DFT results

A neutral Zr vacancy (next to 4 C and 2 N) in HfZr3CN3 in P4mm (32-atom cell) was studied in r2SCAN, where its average outward breathing displacement of the defect's nearest neighbours equals 0.075 Å and its maximum change in position of a host atom equals 0.160 Å.